1. Sr2HfRuO6 (Fm-3m): r²SCAN field gradient Vzz (Sr) 0.00 ×10²¹ V/m², field gradient Vzz (Hf) 0.00 ×10²¹ V/m², field gradient Vzz (Ru) 0.00 ×10²¹ V/m², field gradient Vzz (O) 4.59 ×10²¹ V/m², field gradient's asymmetry (O) 0.00, quadrupole coupling size (O) 2.84 MHz
2. Eu5O4(SeO3)2I3 (C2/m): r²SCAN net moment 1.50 μB per atom
3. Ca8PdPt2 (Cm): r²SCAN resistivity times mean free path along worst axis 46.3 ×10⁻¹⁶ Ω m²
4. HgZnCoF6 (P-31c): HSE06 calculated least direct gap 2.49 eV, calculated band gap with spin-orbit coupling 2.49 eV
5. Tl2CuVCl6 (P-3m1): r²SCAN+U+rVV10 mean Bader charge (Tl) 0.80 e, mean Bader charge (Cu) 0.73 e, mean Bader charge (V) 1.72 e, mean Bader charge (Cl) -0.68 e
6. BaMnAsO6 (P312): r²SCAN+U quadrupole coupling size (Mn) 14.7 MHz, highest NQR line (Mn) 4.40 MHz, field gradient Vzz (As) 0.23 ×10²¹ V/m², field gradient's asymmetry (As) 0.00, quadrupole coupling size (As) 1.75 MHz, highest NQR line (As) 0.877 MHz
7. Rb2AcF6 (Immm): r²SCAN energy of formation -3.27 eV per atom
8. LiCrHfS4 (Imma): r²SCAN shifted to the HSE06 gap calculated onset above band gap 0.06 eV, onset of direct absorption at 10 per μm 2.71 eV, direct absorption at 589 nm 0.00 per μm, efficiency of an ideal solar cell 0.5 μm thick by direct absorption 17.5 %